1. SiH3Cl/cubic TaN(100) adsorption system (bare surface, distorted), adsorbed without dissociation, 0.65/nm²: r2SCAN+rVV10 (remark: partly dissociated, with a bond stretched by over 18%; distant slab atoms move, so it may depend on the cell's size; the thin slab distorts; the surface is metastable, as it has a lower form; at best metastable, as a reacted form is lower in r2SCAN+rVV10) length of the shortest adsorbate-to-surface Si-Ta bond 2.66 angstrom, length of the shortest adsorbate-to-surface H-Ta bond 1.89 angstrom, length of the shortest adsorbate-to-surface Si-N bond 1.98 angstrom, maximum adsorption-induced Si–H bond length change 0.266 angstrom, maximum adsorption-induced Si–Cl bond length change 0.074 angstrom
2. SiCl2I adsorbed on Si-terminated TaSi2(10-12): rev-vdW-DF2 d(Si_ads–Ta_surf), shortest 2.57 angstrom, d(I_ads–Si_surf), shortest 3.09 angstrom, d(I_ads–Ta_surf), shortest 3.10 angstrom, intra-adsorbate Cl–Si bond length 2.10 angstrom, intra-adsorbate Si–I bond length 2.72 angstrom
3. SiH2Cl2 adsorbate on the clean (110) surface of tantalum, coverage 0.81 per nm², reacted: split into SiH (on Ta), H (on Ta) and 2 × Cl (on Ta), 1 Si-H and 2 Si-Cl bonds opened: r2SCAN+rVV10 length of the shortest adsorbate-to-surface Si-Ta bond 2.51 angstrom, length of the shortest adsorbate-to-surface Cl-Ta bond 2.52 angstrom, length of the shortest adsorbate-to-surface H-Ta bond 2.02 angstrom